1. single interstitial Al atom in a-MgSiO3, average of the lowest-energy sites of the cells: HSE06 on r2SCAN geometries (remark: not checked against measurements; a learned potential made the glass; a charge between them is left out, as it didn't stay on the guest) trap level E_t − E_v (3+/1+) 3.82 eV
2. baddeleyite (ZrO2), As substitutional on Zr, lowest formation energy configuration for each q: r2SCAN (remark: not checked against measurements) trap level E_t − E_v (1+/1−) 1.61 eV, pressure coefficient of ε(+1/-1) − E_V 36 meV/GPa, pressure coefficient of the (+1/-1) transition level relative to the conduction band, as depth below the CBM -35 meV/GPa
3. hexagonal BN, Y substitutional on B: DD-RSH-CAM trap level E_t − E_v (1+/0) 1.31 eV, trap depth E_c − E_t (1+/0) 5.42 eV, trap level E_t − E_v (0/1−) 5.81 eV, trap depth E_c − E_t (0/1−) 0.92 eV
4. S_ad on the Se-terminated surface of free-standing monolayer WSSe (Janus 2H): rev-vdW-DF2 (remark: the same atoms are lower as another defect; such values missed their lab check) trap level E_t − E_v (0/1−) 1.92 eV, trap depth E_c − E_t (0/1−) -0.18 eV, defect level ε(0/-1) with respect to the vacuum level -3.72 eV
5. MgO (Fm-3m), As on Mg's site: HSE06 (remark: the host's gap may be too narrow) trap level E_t − E_v (3+/1+) 2.56 eV, trap depth E_c − E_t (3+/1+) 3.98 eV, trap level E_t − E_v (1+/0) 5.33 eV, trap depth E_c − E_t (1+/0) 1.21 eV
6. single interstitial Al atom in a-Y2O3, average of the lowest-energy sites of the cells: r2SCAN+rVV10 on r2SCAN geometries (remark: not checked against measurements; a learned potential made the glass; charge or spin leaves the guest in some cells; a charge between them is left out, as it didn't stay on the guest) trap level E_t − E_v (3+/1+) 3.39 eV
7. Cr_Te in free-standing monolayer 2H-MoTe2: dielectric-dependent range-separated hybrid r2SCAN (remark: such values missed their lab check) trap level E_t − E_v (1+/0) 0.41 eV, trap depth E_c − E_t (1+/0) 1.49 eV, defect level ε(+1/0) with respect to the vacuum level -4.99 eV, trap level E_t − E_v (0/1−) 1.05 eV, trap depth E_c − E_t (0/1−) 0.85 eV, defect level ε(0/-1) with respect to the vacuum level -4.35 eV
8. O on S's site in free-standing monolayer PdS2 (pentagonal): r2SCAN+rVV10 + spin-orbit coupling (remark: such values missed their lab check) trap level E_t − E_v (0/1−) 1.77 eV, trap depth E_c − E_t (0/1−) -0.36 eV, defect level ε(0/-1) with respect to the vacuum level -3.97 eV
9. rutile SnO2, As interstitial: HSE06 (remark: a lower state may be missing; an unsure finite-size correction; the host's gap may be too narrow; the guest may have taken a host atom's site; this method missed its lab check) trap level E_t − E_v (5+/3+) 1.39 eV, trap depth E_c − E_t (5+/3+) 1.47 eV
10. β-Si3N4 (P63/m, No. 176), Ir substitutional on Si, spin magnetic moments of 1 and 0 μB in charge states -2 and -3, respectively, metastable in charge state -2: HSE06 (remark: the spin is unsure) trap level E_t − E_v (2−/3−) 4.21 eV, trap depth E_c − E_t (2−/3−) 1.56 eV
11. N on O's site in amorphous In-Ga oxide (In:Ga = 2:1), at an O site originally bonded to Ga at 1.83 Å, In at 2.11 Å, In at 2.19 Å: HSE06 (remark: a learned potential made the glass; not checked against measurements, and a related check on crystals missed; one site in one model) trap level E_t − E_v (1+/1−) 1.89 eV
12. substitutional defect Re_Pt in an unsupported 1T-PtSe2 sheet one monolayer thick: r2SCAN+rVV10 (remark: such values missed their lab check) trap level E_t − E_v (1+/0) -0.03 eV, trap depth E_c − E_t (1+/0) 1.60 eV, defect level ε(+1/0) with respect to the vacuum level -5.98 eV, trap level E_t − E_v (0/1−) 1.69 eV, trap depth E_c − E_t (0/1−) -0.11 eV, defect level ε(0/-1) with respect to the vacuum level -4.26 eV